{"formula": "SrY2Se4", "sg": "P2/m", "experimental value": "SrY2Se4 (CaFe2O4 type, Pnma): density = 5 g/cm³ (X-ray density)", "xc": "r2SCAN+rVV10", "crystallographic density Dx [g cm⁻³]": 4.61, "energy relative to competing phases [meV atom⁻¹]": 41, "atomisation energy per atom [eV per atom]": 5.30}
{"formula": "TiZn7", "sg": "Fm-3m", "xc": "DFT (r2SCAN)", "crystallographic density Dx [g cm⁻³]": 7.17, "energy relative to competing phases [meV atom⁻¹]": 65, "atomisation energy per atom [eV per atom]": 1.93, "electronic density of states at the Fermi level N(EF) [per eV per atom]": 0.55}
{"formula": "Cs2SnGeCl6", "sg": "R3m", "xc": "r2SCAN+rVV10", "crystallographic density Dx [g cm⁻³]": 3.45, "energy relative to competing phases [meV atom⁻¹]": 48, "atomisation energy per atom [eV per atom]": 3.34}
{"formula": "ScCoSb", "sg": "Pnma", "xc": "DFT (r2SCAN)", "crystallographic density Dx [g cm⁻³]": 6.93, "energy relative to competing phases [meV atom⁻¹]": 98, "atomisation energy per atom [eV per atom]": 4.42, "electronic density of states at the Fermi level N(EF) [per eV per atom]": 0.15}
{"formula": "Rb2AtI6Br", "sg": "P1", "xc": "r2SCAN+rVV10", "crystallographic density Dx [g cm⁻³]": 4.59, "energy relative to competing phases [meV atom⁻¹]": 46}
{"formula": "CaMg2Ag2Ge3", "sg": "P-4m2", "xc": "DFT (r2SCAN)", "crystallographic density Dx [g cm⁻³]": 5.23, "atomisation energy per atom [eV per atom]": 3.16, "electronic density of states at the Fermi level N(EF) [per eV per atom]": 0.31}
{"formula": "InSn4", "sg": "Cmmm", "xc": "DFT (r2SCAN)", "crystallographic density Dx [g cm⁻³]": 7.17, "energy relative to competing phases [meV atom⁻¹]": 103, "atomisation energy per atom [eV per atom]": 2.99, "electronic density of states at the Fermi level N(EF) [per eV per atom]": 0.46}
{"formula": "Cu4ZrS4", "sg": "I-42m", "xc": "r2SCAN+rVV10", "crystallographic density Dx [g cm⁻³]": 4.83, "atomisation energy per atom [eV per atom]": 4.56}
{"formula": "KSnSb", "sg": "R3m", "xc": "r2SCAN+rVV10", "crystallographic density Dx [g cm⁻³]": 4.29, "atomisation energy per atom [eV per atom]": 2.83}
{"formula": "CaCo2B2", "sg": "I4/mmm", "xc": "DFT (r2SCAN)", "crystallographic density Dx [g cm⁻³]": 4.82, "energy relative to competing phases [meV atom⁻¹]": -15, "atomisation energy per atom [eV per atom]": 5.13, "electronic density of states at the Fermi level N(EF) [per eV per atom]": 0.16}
{"formula": "ZrTi", "sg": "P-6m2", "xc": "DFT (r2SCAN)", "crystallographic density Dx [g cm⁻³]": 5.63, "energy relative to competing phases [meV atom⁻¹]": 48, "atomisation energy per atom [eV per atom]": 5.14, "electronic density of states at the Fermi level N(EF) [per eV per atom]": 0.89}
{"formula": "orthorhombic CsAgCl2", "xc": "DFT (r2SCAN)", "crystallographic density Dx [g cm⁻³]": 4.30, "energy relative to competing phases [meV atom⁻¹]": -4, "atomisation energy per atom [eV per atom]": 3.01}
{"formula": "GeH3AsO6", "sg": "P6_3", "xc": "r2SCAN+rVV10", "crystallographic density Dx [g cm⁻³]": 4.27, "energy relative to competing phases [meV atom⁻¹]": 24, "atomisation energy per atom [eV per atom]": 4.18}
{"formula": "Pd5Cu2In", "sg": "P4/mmm", "xc": "DFT (r2SCAN)", "crystallographic density Dx [g cm⁻³]": 11.00, "energy relative to competing phases [meV atom⁻¹]": 13, "atomisation energy per atom [eV per atom]": 4.14, "electronic density of states at the Fermi level N(EF) [per eV per atom]": 0.47}
{"formula": "BSeF", "sg": "Amm2", "xc": "r2SCAN+rVV10", "crystallographic density Dx [g cm⁻³]": 3.14, "atomisation energy per atom [eV per atom]": 4.64}
{"formula": "NbP5O15", "sg": "P1", "xc": "DFT (r2SCAN)", "crystallographic density Dx [g cm⁻³]": 2.80, "energy relative to competing phases [meV atom⁻¹]": 48, "atomisation energy per atom [eV per atom]": 5.41}
{"formula": "PbTaSe2", "sg": "P-6m2", "xc": "DFT (r2SCAN)", "crystallographic density Dx [g cm⁻³]": 9.68, "atomisation energy per atom [eV per atom]": 4.65, "electronic density of states at the Fermi level N(EF) [per eV per atom]": 0.375}
{"formula": "Ac3GaO6", "sg": "R-3", "case": "non-spin-polarized", "xc": "DFT (r2SCAN)", "crystallographic density Dx [g cm⁻³]": 8.21, "atomisation energy per atom [eV per atom]": 6.15}
{"formula": "Na4UO5", "sg": "I4/m", "xc": "DFT (r2SCAN)", "crystallographic density Dx [g cm⁻³]": 5.24, "energy relative to competing phases [meV atom⁻¹]": -64, "atomisation energy per atom [eV per atom]": 4.93}
{"formula": "6R-TaS2", "sg": "R3m", "experimental value": "TaS2 (hexagonal, P63/mmc): density = 6.86 g/cm³; TaS2 (phase not stated): cohesive energy = 5.87 eV per atom", "xc": "r2SCAN+rVV10", "crystallographic density Dx [g cm⁻³]": 7.01, "energy relative to competing phases [meV atom⁻¹]": 6, "atomisation energy per atom [eV per atom]": 6.03}
{"formula": "Rb2GeTe2Se", "sg": "C2/m", "xc": "r2SCAN+rVV10", "crystallographic density Dx [g cm⁻³]": 4.15, "energy relative to competing phases [meV atom⁻¹]": 15, "atomisation energy per atom [eV per atom]": 3.08}
{"formula": "Cs2Zn(N3)4", "sg": "I-42m", "xc": "DFT (r2SCAN)", "crystallographic density Dx [g cm⁻³]": 2.57, "atomisation energy per atom [eV per atom]": 3.94}
{"formula": "CuTi3O3", "sg": "Pm-3m", "xc": "DFT (r2SCAN)", "crystallographic density Dx [g cm⁻³]": 5.65, "energy relative to competing phases [meV atom⁻¹]": 545, "atomisation energy per atom [eV per atom]": 5.63, "electronic density of states at the Fermi level N(EF) [per eV per atom]": 0.63}
{"formula": "Ba6B14O27", "sg": "C2", "xc": "DFT (r2SCAN)", "crystallographic density Dx [g cm⁻³]": 3.61, "energy relative to competing phases [meV atom⁻¹]": 31, "atomisation energy per atom [eV per atom]": 6.58}